Simulation summary

[DFT (r2SCAN)] YZrRh [P-62m, hexagonal]: spectral extent of optical hyperbolicity = 0.00 eV, average interband ε₂ between 800 and 2500 nm = 29
[hybrid DFT (HSE06)] ZnC2S2O6F6 [R-3, rhombohedral]: calculated minimum vertical gap between the valence and conduction bands = 8.33 eV, calculated SOC-corrected band gap = 8.14 eV
[DFT (r2SCAN)] BaRhIrP2 [I-4m2, tetragonal]: density of states at the Fermi level with spin-orbit coupling = 0.50 per eV per atom
[r²SCAN with spin–orbit coupling] Ti6Cr7 [R-3m, rhombohedral]: magnetocrystalline anisotropy coefficient = -0.0083 MJ/m³, anisotropy energy E_ani = -0.0093 meV per magnetic atom
[DFT (r2SCAN)] Ti4Nb2In2C [I4/mmm, tetragonal]: modulus of the niobium nuclear quadrupole coupling e²Qq/h = 131 MHz, highest NQR transition frequency for Nb = 21.8 MHz, Vzz(In) = 0.81 ×10²¹ V/m², EFG asymmetry parameter η at the In site = 0.00, modulus of the indium nuclear quadrupole coupling e²Qq/h = 15.2 MHz, highest NQR transition frequency for In = 2.53 MHz
[DFT (r2SCAN)] SrCaAu2In4 [Amm2]: calculated SOC-corrected band gap = 0.00 eV
[DFT (r2SCAN)] ScHf7Zr2 [Cmmm, orthorhombic]: Vzz(Sc) = 3.53 ×10²¹ V/m², EFG asymmetry parameter η at the Sc site = 0.62, modulus of the scandium nuclear quadrupole coupling e²Qq/h = 18.8 MHz, highest NQR transition frequency for Sc = 3.87 MHz, Vzz(Zr) = 3.21 ×10²¹ V/m², EFG asymmetry parameter η at the Zr site = 0.83
[DFT (r2SCAN)] ScNb2Pt9 [P4/mmm, tetragonal]: minimum niobium–platinum bond distance d_min = 2.75 angstrom, Pt–Pt nearest-neighbor distance = 2.79 angstrom, minimum scandium–platinum bond distance d_min = 2.80 angstrom
[DFT (r2SCAN)] YSc3 [Imm2, orthorhombic]: real part of the dielectric function at 633 nm = 0.00, absorptive part ε2 of the complex permittivity for 633 nm light = 20
[DFT (r2SCAN)] SrRhAgAs [P4/nmm, tetragonal]: unscreened intraband plasma energy = 4.06 eV, lowest unscreened intraband plasma energy over electric-field directions = 2.38 eV, ħω of the lowest plasmon = 11.55 eV, plasmonic quality factor −ε1/ε2 at 633 nm = 0.34, solar absorptivity of the opaque material = 43 %, luminous transmittance of a 10 nm thick film = 41 %
[DFT (r2SCAN)] Zr3PdPt2Zn2Al [Amm2, orthorhombic]: Bader volume averaged over Zr sites = 13.8 Å3, Bader volume averaged over Pd sites = 23.5 Å3, Bader volume averaged over Pt sites = 26.3 Å3, Bader volume averaged over Zn sites = 15.2 Å3, Bader volume averaged over Al sites = 9.0 Å3
[DFT (r2SCAN)] Ca2AgAu [Pmc2_1, orthorhombic]: Bader volume averaged over Ca sites = 15.4 Å3, Bader volume averaged over Ag sites = 34.6 Å3, Bader volume averaged over Au sites = 37.8 Å3